Simulation summary

formula  space group  method  high-frequency relative permittivity  n  Δn  reflectivity below the band gap  αel [Å³ per formula unit]
VMoF₆  R3̄  DFT-HSE06  2.70  1.64  0.029  0.059  9.12